Mo3S2SeTe3 in Cm, at 4 gigapascals
functional: rVV10
remark: without LO-TO splitting
highest Γ-point phonon frequency: 390 cm^-1

Ta4Cr3 in P6/mmm, uniaxial strain ∥ [0001]: +1.2%
functional: r²SCAN
volume: 15.4 Å3/atom

Zn2SSe in P3m1, uniaxial strain ∥ [0001]: +0.75%
functional: PBEsol on HSE06 bands + SOC
directionally averaged electron mobility at 300 K: 474.8 cm²/Vs
μn (∥ stress, 300 K): 503.2 cm²/Vs
average μe perpendicular to the stress direction at T = 300 K: 460.5 cm²/Vs
isotropically averaged hole mobility (T = 300 K): 70.08 cm²/Vs
hole mobility along the stress direction at 300 K: 24.44 cm²/Vs
average hole mobility perpendicular to the stress at 300 K: 92.90 cm²/Vs

NaCO3 in R-3c
functional: r²SCAN
density of electronic states g(E) within roughly 0.2 eV on either side of the Fermi level: 0.834 states/eV per atom